Relaxed structures from a DFT study of these cases:
- H2 adsorbed on AlN(0001), with NH2 on three in four of the top Al atoms and NH3 on the rest, carrying the product of RuCpEt(CO)2 → Ru(C5H5)Et(CO)* + CO
- the reaction Ru(C5H5)Et(CO)* + H2 → RuH(C5H5)(CO)* + C2H6 on AlN(0001), with NH2 on three in four of the top Al atoms and NH3 on the rest, carrying the product of RuCpEt(CO)2 → Ru(C5H5)Et(CO)* + CO
- the reaction Ru(C5H5)Et(CO)* + H2 → Ru(C5H5)Et(CO)(H2) (which leaves the surface, with the co-reactant's H-H bond parted) on AlN(0001), with NH2 on three in four of the top Al atoms and NH3 on the rest, carrying the product of RuCpEt(CO)2 → Ru(C5H5)Et(CO)* + CO
- the reaction Ru(C5H5)Et(CO)* + H2 → RuHEt(CO)* + CpH on AlN(0001), with NH2 on three in four of the top Al atoms and NH3 on the rest, carrying the product of RuCpEt(CO)2 → Ru(C5H5)Et(CO)* + CO

They can include metastable forms and reference structures, such as a clean host or a free molecule. Learned potentials proposed many of the starting structures, and made any amorphous part.

A slab (Al48C8H46N60ORu), relaxed in r2SCAN+rVV10 with the first 57 atoms held:
164
Lattice="10.7517 0 0 -5.3759 9.3113 0 0 0 32.5" pbc="T T F"
H 1.787 0.009 6
H -0.886 1.552 6
H 1.786 3.095 6
H 7.163 3.113 6
H 4.49 4.656 6
H 1.787 6.216 6
H 7.163 6.199 6
H -0.885 7.759 6
H 1.787 9.303 6
N 7.169 0.002 7.022
N 4.48 1.552 7.023
N 9.854 1.552 7.022
N 1.793 3.106 7.022
N 7.169 3.103 7.022
N -0.896 4.656 7.023
N 4.478 4.656 7.022
N -3.583 6.209 7.023
N 1.793 6.206 7.022
N -0.897 7.76 7.023
N 4.48 7.759 7.023
N -3.583 9.31 7.023
Al 3.621 0.063 7.587
Al 0.896 1.552 7.617
Al 6.199 1.552 7.587
Al 3.62 3.04 7.587
Al -1.755 3.167 7.587
Al 0.823 4.656 7.587
Al 6.272 4.656 7.617
Al -1.755 6.144 7.587
Al 3.62 6.271 7.587
Al 0.896 7.76 7.617
Al 6.199 7.759 7.587
Al 3.621 9.248 7.587
N 3.584 0 9.482
N 8.96 0 9.482
N 0.896 1.552 9.482
N 6.272 1.552 9.482
N -1.792 3.104 9.482
N 3.584 3.104 9.482
N 0.896 4.656 9.482
N 6.272 4.656 9.482
N -1.792 6.208 9.482
N 3.584 6.208 9.482
N -4.48 7.759 9.482
N 0.896 7.759 9.482
Al 1.792 0 10.07
Al 7.168 0 10.07
Al -0.896 1.552 10.07
Al 4.48 1.552 10.07
Al 1.792 3.104 10.07
Al 7.168 3.104 10.07
Al -0.896 4.656 10.07
Al 4.48 4.656 10.07
Al -3.584 6.208 10.07
Al 1.792 6.208 10.07
Al -0.896 7.759 10.07
Al 4.48 7.759 10.07
N -0.891 1.55 11.949
N 1.786 3.103 11.948
N 7.169 3.107 11.948
N 4.484 4.651 11.946
N -0.892 7.758 11.947
N 1.796 0.008 11.95
N 4.477 1.55 11.961
N -0.896 4.657 11.961
N 1.791 6.215 11.951
N 7.167 6.203 11.95
N 4.48 7.759 11.952
N 1.785 9.307 11.954
Al -4.474 7.764 12.549
Al 8.956 0.003 12.56
Al 0.896 1.555 12.581
Al 6.276 1.557 12.562
Al 3.574 3.108 12.563
Al 8.96 3.096 12.566
Al 0.903 4.66 12.564
Al 6.271 4.652 12.578
Al -1.792 6.216 12.564
Al 3.586 6.2 12.557
Al 0.889 7.758 12.588
Al -1.788 9.299 12.571
N 6.272 1.567 14.442
N -1.785 3.095 14.45
N 3.563 3.103 14.444
N 0.903 4.673 14.445
N 3.598 6.195 14.434
N -4.472 7.771 14.419
N 3.575 9.307 14.439
N 0.896 1.556 14.459
N 6.269 4.652 14.454
N -1.793 6.219 14.451
N 0.88 7.757 14.472
N -1.779 9.287 14.462
Al 4.475 1.554 14.969
Al -0.894 4.661 14.969
Al 7.155 6.214 15.047
Al 4.487 7.758 14.964
Al 1.794 0.006 15.06
Al 7.157 0.007 15.062
Al 9.858 1.536 15.09
Al 1.769 3.114 15.088
Al 7.176 3.111 15.086
Al 4.482 4.64 15.077
Al 1.814 6.223 15.068
Al -0.895 7.737 15.131
N 1.866 0.087 16.919
N 7.004 0.07 16.887
N 9.865 1.364 16.931
N 4.405 1.58 16.901
N 1.581 3.149 16.922
N 7.265 3.212 16.934
N 4.513 4.474 16.922
N -0.954 4.653 16.892
N 7.038 6.228 16.891
N 1.914 6.414 16.891
N 4.564 7.729 16.894
N -0.904 7.8 17.097
H 1.014 0.544 17.244
H 3.513 1.152 17.207
H 4.479 2.564 17.204
H -0.188 4.054 17.224
H -1.86 4.243 17.168
H 7.067 5.259 17.204
H 5.401 7.17 17.158
H 3.688 7.316 17.237
H -0.056 8.369 17.228
H 4.659 8.697 17.224
H 5.19 1.043 17.271
H -1.655 8.465 17.284
H 7.114 0.941 17.382
H 9.022 1.06 17.396
H 6.403 3.348 17.449
H 3.633 4.308 17.39
H -0.882 5.567 17.35
H -2.934 6.653 17.383
H 1.087 6.688 17.405
H -3.538 8.489 17.365
H -0.392 2.035 17.503
H 1.827 2.353 17.493
H 7.887 2.609 17.452
H 1.722 3.981 17.477
H 5.048 5.131 17.476
H 2.404 5.753 17.473
H 1.969 8.618 17.454
H 5.674 0.123 18.963
H -4.068 7.73 19.171
C 0.373 5.933 19.443
Ru -0.98 7.127 19.443
H 2.296 7.896 19.388
H 7.364 5.155 19.489
O 1.171 5.09 19.593
C 0.338 8.763 19.823
C -3.322 7.361 19.858
C -2.954 5.996 20.005
C 1.786 8.459 20.176
H 7.742 0.064 20.355
H 5.26 0.002 20.653
C -2.578 8.155 20.752
H -2.655 9.226 20.862
C -1.933 5.954 20.998
H 1.855 7.851 21.081
H -1.451 5.064 21.374
C -1.686 7.289 21.467
H -1.02 7.571 22.267

A slab (Al48C8H48N60ORu), relaxed in r2SCAN+rVV10 with the first 57 atoms held:
166
Lattice="10.7517 0 0 -5.3759 9.3113 0 0 0 32.5" pbc="T T F"
H 1.787 0.009 6
H -0.886 1.552 6
H 1.786 3.095 6
H 7.163 3.113 6
H 4.49 4.656 6
H 1.787 6.216 6
H 7.163 6.199 6
H -0.885 7.759 6
H 1.787 9.303 6
N 7.169 0.002 7.022
N 4.48 1.552 7.023
N 9.854 1.552 7.022
N 1.793 3.106 7.022
N 7.169 3.103 7.022
N -0.896 4.656 7.023
N 4.478 4.656 7.022
N -3.583 6.209 7.023
N 1.793 6.206 7.022
N -0.897 7.76 7.023
N 4.48 7.759 7.023
N -3.583 9.31 7.023
Al 3.621 0.063 7.587
Al 0.896 1.552 7.617
Al 6.199 1.552 7.587
Al 3.62 3.04 7.587
Al -1.755 3.167 7.587
Al 0.823 4.656 7.587
Al 6.272 4.656 7.617
Al -1.755 6.144 7.587
Al 3.62 6.271 7.587
Al 0.896 7.76 7.617
Al 6.199 7.759 7.587
Al 3.621 9.248 7.587
N 3.584 0 9.482
N 8.96 0 9.482
N 0.896 1.552 9.482
N 6.272 1.552 9.482
N -1.792 3.104 9.482
N 3.584 3.104 9.482
N 0.896 4.656 9.482
N 6.272 4.656 9.482
N -1.792 6.208 9.482
N 3.584 6.208 9.482
N -4.48 7.759 9.482
N 0.896 7.759 9.482
Al 1.792 0 10.07
Al 7.168 0 10.07
Al -0.896 1.552 10.07
Al 4.48 1.552 10.07
Al 1.792 3.104 10.07
Al 7.168 3.104 10.07
Al -0.896 4.656 10.07
Al 4.48 4.656 10.07
Al -3.584 6.208 10.07
Al 1.792 6.208 10.07
Al -0.896 7.759 10.07
Al 4.48 7.759 10.07
N 1.787 3.098 11.943
N 4.486 4.654 11.943
N 1.787 6.216 11.947
N -0.892 7.761 11.949
N 1.794 0.006 11.952
N 4.48 1.548 11.962
N -0.893 1.551 11.953
N 7.169 3.105 11.951
N -0.899 4.657 11.957
N -3.582 6.203 11.952
N 4.48 7.762 11.951
N 1.788 9.308 11.955
Al 0.901 4.655 12.549
Al 3.583 6.204 12.548
Al 8.956 0.003 12.567
Al 0.894 1.551 12.582
Al 6.278 1.554 12.57
Al 3.578 3.109 12.552
Al 8.959 3.099 12.571
Al 6.273 4.652 12.577
Al -1.789 6.218 12.567
Al -4.475 7.762 12.553
Al 0.889 7.762 12.589
Al -1.792 9.301 12.576
N 3.571 3.113 14.426
N 0.904 4.655 14.419
N 3.584 6.202 14.42
N -4.478 7.761 14.425
N 0.893 1.551 14.462
N 6.275 1.56 14.457
N -1.786 3.103 14.459
N 6.272 4.649 14.454
N -1.783 6.223 14.454
N 0.882 7.761 14.474
N -1.787 9.295 14.468
N 3.578 9.307 14.452
Al 4.471 1.561 14.97
Al -0.883 4.668 14.978
Al 1.794 6.206 15.044
Al 4.482 7.75 14.975
Al 7.161 0 15.082
Al 9.857 1.541 15.091
Al 1.782 3.106 15.063
Al 7.175 3.113 15.091
Al 4.48 4.656 15.055
Al 7.164 6.21 15.051
Al -0.895 7.749 15.143
Al -3.59 9.307 15.078
N 7.038 0.034 16.918
N 1.804 0.056 16.936
N 9.863 1.397 16.934
N 4.354 1.698 16.889
N 1.648 3.131 16.92
N 7.267 3.203 16.942
N 4.493 4.575 16.916
N -0.818 4.658 16.906
N 7.102 6.217 16.895
N 1.843 6.283 16.877
N 4.515 7.66 16.911
H 4.366 2.714 17.136
N -0.923 7.891 17.089
H 0.92 0.472 17.232
H 3.468 1.27 17.201
H 0.029 4.108 17.17
H -1.665 4.197 17.245
H 7.212 5.252 17.206
H 5.362 7.122 17.178
H 3.654 7.186 17.234
H -0.078 8.472 17.202
H 1.639 2.201 17.324
H 5.316 5.012 17.317
H -2.88 6.698 17.348
H 1.126 6.858 17.301
H -1.681 8.554 17.253
H 4.576 8.6 17.304
H 7.077 0.928 17.385
H 9.029 1.033 17.374
H 5.107 1.224 17.378
H 7.936 2.601 17.401
H 2.396 3.601 17.416
H 3.721 5.067 17.353
H 1.788 5.423 17.406
H -0.767 5.573 17.372
H -3.551 8.479 17.423
H -0.451 2.07 17.546
H 6.442 3.278 17.522
H 2.029 8.637 17.538
H 5.561 0.427 18.984
H -2.551 4.708 19.137
H -3.966 6.995 19.347
H 3.85 0.57 19.405
Ru -0.872 7.305 19.431
H 3.76 3.647 19.514
C 0.93 7.197 19.57
C 4.796 0.095 19.69
C -2.32 5.535 19.79
O 2.071 7.172 19.814
C -3.097 6.739 19.932
H 3.335 3.301 20.017
C -1.289 5.584 20.756
H -0.544 4.823 20.931
C -2.55 7.502 20.974
C 5.218 0.547 21.08
H 5.378 1.632 21.116
H -2.902 8.47 21.297
H 6.151 0.07 21.387
C -1.401 6.821 21.481
H 4.47 0.313 21.841
H -0.788 7.131 22.312

A slab (Al48C8H48N60ORu), relaxed in r2SCAN+rVV10 with the first 57 atoms held:
166
Lattice="10.7517 0 0 -5.3759 9.3113 0 0 0 32.5" pbc="T T F"
H 1.787 0.009 6
H -0.886 1.552 6
H 1.786 3.095 6
H 7.163 3.113 6
H 4.49 4.656 6
H 1.787 6.216 6
H 7.163 6.199 6
H -0.885 7.759 6
H 1.787 9.303 6
N 7.169 0.002 7.022
N 4.48 1.552 7.023
N 9.854 1.552 7.022
N 1.793 3.106 7.022
N 7.169 3.103 7.022
N -0.896 4.656 7.023
N 4.478 4.656 7.022
N -3.583 6.209 7.023
N 1.793 6.206 7.022
N -0.897 7.76 7.023
N 4.48 7.759 7.023
N -3.583 9.31 7.023
Al 3.621 0.063 7.587
Al 0.896 1.552 7.617
Al 6.199 1.552 7.587
Al 3.62 3.04 7.587
Al -1.755 3.167 7.587
Al 0.823 4.656 7.587
Al 6.272 4.656 7.617
Al -1.755 6.144 7.587
Al 3.62 6.271 7.587
Al 0.896 7.76 7.617
Al 6.199 7.759 7.587
Al 3.621 9.248 7.587
N 3.584 0 9.482
N 8.96 0 9.482
N 0.896 1.552 9.482
N 6.272 1.552 9.482
N -1.792 3.104 9.482
N 3.584 3.104 9.482
N 0.896 4.656 9.482
N 6.272 4.656 9.482
N -1.792 6.208 9.482
N 3.584 6.208 9.482
N -4.48 7.759 9.482
N 0.896 7.759 9.482
Al 1.792 0 10.07
Al 7.168 0 10.07
Al -0.896 1.552 10.07
Al 4.48 1.552 10.07
Al 1.792 3.104 10.07
Al 7.168 3.104 10.07
Al -0.896 4.656 10.07
Al 4.48 4.656 10.07
Al -3.584 6.208 10.07
Al 1.792 6.208 10.07
Al -0.896 7.759 10.07
Al 4.48 7.759 10.07
N -0.892 1.55 11.949
N 1.786 3.103 11.948
N 7.169 3.108 11.948
N 4.484 4.651 11.947
N -0.892 7.758 11.947
N 1.796 0.008 11.95
N 4.477 1.55 11.961
N -0.896 4.657 11.961
N 1.791 6.215 11.951
N 7.167 6.203 11.951
N 4.48 7.759 11.952
N 1.785 9.307 11.953
Al -4.474 7.764 12.549
Al 8.956 0.003 12.56
Al 0.896 1.555 12.581
Al 6.276 1.557 12.561
Al 3.574 3.108 12.563
Al 8.96 3.096 12.567
Al 0.903 4.66 12.564
Al 6.27 4.652 12.578
Al -1.792 6.216 12.565
Al 3.586 6.2 12.557
Al 0.889 7.758 12.588
Al -1.788 9.299 12.571
N 6.273 1.568 14.441
N 3.562 3.103 14.444
N 0.903 4.673 14.446
N 3.598 6.196 14.435
N -4.472 7.771 14.42
N 3.575 9.307 14.438
N 0.896 1.556 14.458
N -1.785 3.095 14.45
N 6.269 4.652 14.455
N -1.793 6.22 14.452
N 0.88 7.757 14.472
N -1.779 9.287 14.462
Al 4.476 1.554 14.967
Al -0.894 4.661 14.97
Al 7.155 6.214 15.048
Al 4.487 7.758 14.965
Al 1.794 0.007 15.061
Al 7.157 0.007 15.061
Al 9.858 1.536 15.09
Al 1.769 3.114 15.088
Al 7.176 3.112 15.086
Al 4.481 4.64 15.078
Al 1.814 6.223 15.07
Al -0.895 7.737 15.132
N 1.87 0.089 16.92
N 7.003 0.071 16.886
N 9.866 1.364 16.931
N 4.408 1.579 16.898
N 1.578 3.152 16.922
N 7.265 3.213 16.935
N 4.513 4.474 16.923
N -0.955 4.655 16.893
N 7.038 6.23 16.892
N 1.915 6.414 16.892
N 4.565 7.733 16.894
N -0.903 7.801 17.099
H 3.517 1.151 17.207
H 4.484 2.561 17.204
H -0.189 4.057 17.228
H -1.862 4.246 17.169
H 7.066 5.262 17.207
H 5.403 7.172 17.159
H 3.69 7.321 17.239
H -0.054 8.37 17.228
H 4.662 8.702 17.221
H 1.025 0.551 17.251
H 5.195 1.041 17.265
H -0.883 5.57 17.35
H -1.654 8.468 17.285
H 7.117 0.943 17.378
H 9.024 1.065 17.401
H 6.404 3.35 17.449
H 3.635 4.296 17.393
H -2.933 6.654 17.383
H 1.089 6.685 17.411
H -3.539 8.49 17.364
H -0.388 2.037 17.498
H 1.839 2.363 17.498
H 7.888 2.612 17.453
H 1.721 3.99 17.466
H 5.044 5.13 17.48
H 2.412 5.756 17.472
H 1.97 8.62 17.453
H 5.67 0.131 18.962
H -4.069 7.745 19.168
C 0.367 5.934 19.448
Ru -0.981 7.133 19.444
H 2.294 7.897 19.38
H 7.352 5.169 19.494
O 1.163 5.088 19.6
H 3.554 2.307 19.778
H 3.07 2.868 19.846
C 0.339 8.769 19.82
C -3.324 7.375 19.855
C -2.962 6.01 20.008
C 1.788 8.465 20.167
H 7.747 0.069 20.339
H 5.264 0.006 20.655
C -2.577 8.17 20.747
H -2.651 9.242 20.852
C -1.942 5.967 21.001
H 1.86 7.861 21.075
H -1.465 5.076 21.381
C -1.689 7.303 21.464
H -1.023 7.585 22.265

A slab (Al48C8H46N60ORu), relaxed in r2SCAN+rVV10 with the first 57 atoms held:
164
Lattice="10.7517 0 0 -5.3759 9.3113 0 0 0 32.5" pbc="T T F"
H 1.787 0.009 6
H -0.886 1.552 6
H 1.786 3.095 6
H 7.163 3.113 6
H 4.49 4.656 6
H 1.787 6.216 6
H 7.163 6.199 6
H -0.885 7.759 6
H 1.787 9.303 6
N 7.169 0.002 7.022
N 4.48 1.552 7.023
N 9.854 1.552 7.022
N 1.793 3.106 7.022
N 7.169 3.103 7.022
N -0.896 4.656 7.023
N 4.478 4.656 7.022
N -3.583 6.209 7.023
N 1.793 6.206 7.022
N -0.897 7.76 7.023
N 4.48 7.759 7.023
N -3.583 9.31 7.023
Al 3.621 0.063 7.587
Al 0.896 1.552 7.617
Al 6.199 1.552 7.587
Al 3.62 3.04 7.587
Al -1.755 3.167 7.587
Al 0.823 4.656 7.587
Al 6.272 4.656 7.617
Al -1.755 6.144 7.587
Al 3.62 6.271 7.587
Al 0.896 7.76 7.617
Al 6.199 7.759 7.587
Al 3.621 9.248 7.587
N 3.584 0 9.482
N 8.96 0 9.482
N 0.896 1.552 9.482
N 6.272 1.552 9.482
N -1.792 3.104 9.482
N 3.584 3.104 9.482
N 0.896 4.656 9.482
N 6.272 4.656 9.482
N -1.792 6.208 9.482
N 3.584 6.208 9.482
N -4.48 7.759 9.482
N 0.896 7.759 9.482
Al 1.792 0 10.07
Al 7.168 0 10.07
Al -0.896 1.552 10.07
Al 4.48 1.552 10.07
Al 1.792 3.104 10.07
Al 7.168 3.104 10.07
Al -0.896 4.656 10.07
Al 4.48 4.656 10.07
Al -3.584 6.208 10.07
Al 1.792 6.208 10.07
Al -0.896 7.759 10.07
Al 4.48 7.759 10.07
N 1.79 0.007 11.945
N 7.162 6.203 11.945
N -0.889 7.757 11.946
N 7.164 -0.001 11.951
N -0.892 1.549 11.952
N 4.481 1.554 11.958
N 1.787 3.103 11.951
N 7.169 3.108 11.952
N -0.894 4.654 11.957
N 4.483 4.651 11.95
N 1.794 6.213 11.95
N 4.478 7.759 11.958
Al 8.953 0.004 12.568
Al 0.896 1.554 12.583
Al 6.278 1.556 12.568
Al 3.575 3.108 12.567
Al 8.96 3.097 12.567
Al 0.903 4.661 12.566
Al 6.27 4.654 12.582
Al -1.798 6.21 12.551
Al 3.585 6.198 12.566
Al -4.473 7.763 12.552
Al 0.899 7.76 12.581
Al -1.793 9.305 12.552
N -1.805 6.21 14.425
N -4.47 7.768 14.427
N -1.791 9.3 14.426
N 0.898 1.554 14.463
N 6.275 1.564 14.453
N -1.782 3.095 14.452
N 3.564 3.1 14.451
N 0.903 4.675 14.451
N 6.269 4.653 14.462
N 3.597 6.192 14.45
N 0.899 7.761 14.459
N 3.571 9.309 14.453
Al 4.472 1.547 14.967
Al -0.897 4.664 14.968
Al 4.488 7.757 14.966
Al 1.8 0.003 15.064
Al 7.153 0.005 15.094
Al 9.86 1.538 15.089
Al 1.769 3.113 15.091
Al 7.179 3.114 15.09
Al 4.484 4.632 15.088
Al 1.81 6.226 15.085
Al 7.158 6.212 15.06
Al -0.895 7.749 15.051
N 1.873 0.085 16.93
N 6.993 0.054 16.938
N 9.883 1.377 16.934
N 4.416 1.473 16.9
N 1.583 3.157 16.928
N 7.298 3.223 16.936
N 4.53 4.439 16.931
N -0.937 4.754 16.901
N 7.04 6.232 16.923
N 1.941 6.374 16.922
N -0.884 7.642 16.914
N 4.576 7.744 16.894
H 1.031 0.567 17.243
H 5.211 0.893 17.201
H 3.514 1.029 17.172
H -1.835 4.356 17.209
H 7.07 5.266 17.245
H -0.878 5.763 17.159
H 5.407 7.181 17.174
H 4.69 8.717 17.207
H 4.507 2.427 17.264
H -0.156 4.209 17.277
H 3.7 7.355 17.257
H -1.659 8.146 17.331
H -0.059 8.13 17.26
H 9.036 1.094 17.403
H 7.947 2.626 17.427
H 1.766 4.006 17.443
H 3.666 4.206 17.401
H 2.559 5.745 17.415
H -2.919 6.669 17.378
H -3.562 8.496 17.393
H 7.16 0.906 17.451
H -0.377 2.077 17.475
H 1.856 2.374 17.505
H 6.436 3.317 17.459
H 5.043 5.096 17.504
H 1.124 6.517 17.501
H 1.919 8.563 17.476
H 3.402 8.89 19.218
H -1.572 6.444 19.262
H -1.17 9.093 19.392
O 1.712 4.917 19.797
H 3.654 7.338 20.023
C -1.454 7.008 20.173
C -1.237 8.428 20.239
C 3.42 8.39 20.19
C 1.334 5.903 20.281
H 4.244 8.844 20.753
C 2.089 8.581 20.862
H 7.256 0.33 21.037
Ru 0.515 7.379 21.022
C -1.55 6.505 21.506
C -1.136 8.782 21.608
H -1.706 5.476 21.788
H 2.094 8.054 21.919
H 4.409 0.461 22.001
C -1.292 7.58 22.379
H -1.231 7.513 23.455

A slab (Al48C6H42N60ORu), relaxed in r2SCAN+rVV10 with the first 57 atoms held:
158
Lattice="10.7517 0 0 -5.3759 9.3113 0 0 0 32.5" pbc="T T F"
H 1.787 0.009 6
H -0.886 1.552 6
H 1.786 3.095 6
H 7.163 3.113 6
H 4.49 4.656 6
H 1.787 6.216 6
H 7.163 6.199 6
H -0.885 7.759 6
H 1.787 9.303 6
N 7.169 0.002 7.022
N 4.48 1.552 7.023
N 9.854 1.552 7.022
N 1.793 3.106 7.022
N 7.169 3.103 7.022
N -0.896 4.656 7.023
N 4.478 4.656 7.022
N -3.583 6.209 7.023
N 1.793 6.206 7.022
N -0.897 7.76 7.023
N 4.48 7.759 7.023
N -3.583 9.31 7.023
Al 3.621 0.063 7.587
Al 0.896 1.552 7.617
Al 6.199 1.552 7.587
Al 3.62 3.04 7.587
Al -1.755 3.167 7.587
Al 0.823 4.656 7.587
Al 6.272 4.656 7.617
Al -1.755 6.144 7.587
Al 3.62 6.271 7.587
Al 0.896 7.76 7.617
Al 6.199 7.759 7.587
Al 3.621 9.248 7.587
N 3.584 0 9.482
N 8.96 0 9.482
N 0.896 1.552 9.482
N 6.272 1.552 9.482
N -1.792 3.104 9.482
N 3.584 3.104 9.482
N 0.896 4.656 9.482
N 6.272 4.656 9.482
N -1.792 6.208 9.482
N 3.584 6.208 9.482
N -4.48 7.759 9.482
N 0.896 7.759 9.482
Al 1.792 0 10.07
Al 7.168 0 10.07
Al -0.896 1.552 10.07
Al 4.48 1.552 10.07
Al 1.792 3.104 10.07
Al 7.168 3.104 10.07
Al -0.896 4.656 10.07
Al 4.48 4.656 10.07
Al -3.584 6.208 10.07
Al 1.792 6.208 10.07
Al -0.896 7.759 10.07
Al 4.48 7.759 10.07
N 1.795 0.007 11.95
N -0.893 1.549 11.949
N 1.787 3.104 11.947
N 4.485 4.651 11.948
N 7.166 6.202 11.948
N -0.892 7.757 11.947
N 4.479 1.552 11.96
N 7.168 3.108 11.951
N -0.896 4.656 11.96
N 1.792 6.215 11.95
N 4.48 7.76 11.953
N 1.786 9.309 11.953
Al 8.954 0.003 12.564
Al 0.894 1.557 12.577
Al 6.276 1.556 12.567
Al 3.576 3.107 12.566
Al 8.959 3.096 12.567
Al 0.903 4.661 12.563
Al 6.271 4.654 12.584
Al -1.796 6.214 12.56
Al 3.587 6.2 12.557
Al -4.474 7.761 12.551
Al 0.893 7.76 12.584
Al -1.788 9.302 12.564
N -1.786 3.095 14.45
N 3.564 3.101 14.448
N 0.903 4.675 14.444
N -1.799 6.215 14.445
N 3.599 6.195 14.434
N -4.471 7.766 14.423
N 3.573 9.306 14.446
N 0.893 1.56 14.452
N 6.273 1.564 14.45
N 6.271 4.655 14.463
N 0.884 7.759 14.466
N -1.779 9.292 14.451
Al 1.792 0.011 15.043
Al 4.476 1.552 14.98
Al -0.895 4.662 14.967
Al 4.487 7.756 14.968
Al 7.156 0.004 15.08
Al 9.858 1.538 15.089
Al 1.768 3.115 15.086
Al 7.177 3.111 15.09
Al 4.481 4.64 15.078
Al 1.814 6.224 15.069
Al 7.157 6.214 15.071
Al -0.897 7.734 15.094
N 1.857 0.096 16.897
N 6.99 0.079 16.91
N 9.856 1.365 16.93
N 4.39 1.585 16.919
N 1.574 3.156 16.918
N 7.262 3.215 16.936
N 4.507 4.476 16.924
N -0.966 4.666 16.889
N 7.049 6.24 16.924
N 1.917 6.422 16.887
N 4.557 7.736 16.897
N -0.912 7.843 17.034
H -0.074 8.438 17.128
H 1.005 0.552 17.22
H 3.486 1.17 17.21
H 4.464 2.573 17.209
H -0.205 4.069 17.233
H -1.876 4.262 17.162
H 5.392 7.182 17.179
H 3.676 7.323 17.231
H -1.681 8.499 17.181
H 4.646 8.706 17.222
H 5.154 1.047 17.33
H 7.064 5.278 17.256
H -0.891 5.584 17.339
H -3.558 8.49 17.324
H 7.066 0.966 17.383
H 9.001 1.067 17.376
H 6.402 3.371 17.448
H 3.619 4.319 17.38
H -2.932 6.671 17.429
H 1.113 6.747 17.409
H -0.417 2.043 17.508
H 1.809 2.365 17.5
H 7.881 2.622 17.468
H 1.695 3.994 17.468
H 5.035 5.137 17.479
H 2.393 5.762 17.482
H 1.939 8.649 17.515
H -3.914 8.112 19.183
H 0.406 8.303 19.206
Ru -0.872 7.352 19.303
C 0.287 5.964 19.373
O 0.996 5.055 19.573
C -3.104 7.901 19.863
H 3.156 0.613 20.2
H 7.401 5.714 20.195
C -2.81 6.626 20.391
C -2.202 8.863 20.392
C -1.671 6.783 21.242
C -1.298 8.166 21.257
H -1.2 6.002 21.82
H -0.519 8.605 21.858
